Simulation summary

reaction cyclo[C(CH2CH3)CH2CH2CHCH]* → EtCpH* + H* on Ru(10-11), EtCpH: 1-ethylcyclopentadiene by r2SCAN+rVV10//rev-vdW-DF2 (remark: not checked against measurements) => energy of reaction with all species adsorbed separately -0.74 eV
clean Mo(110) surface, reaction Hf(NMe2)4 → C8H23HfN4* + H* (by C-H scission; Hf(NMe2)4 = tetrakis(dimethylamido)hafnium) at a full inhibitor layer of bis(dimethylamino)dimethylsilane (bound by SiMe2(NMe2)2 → SiC6H17N2* + ½ H2; 2.0 per nm²), slab cell with a surface area of 1.54 nm² by r2SCAN+rVV10 (remark: not checked against measurements; a product has no bond to the surface, and might desorb; the inhibitors move aside, over an unknown barrier) => ΔE_rxn (separated reactants → adsorbed products) 0.18 eV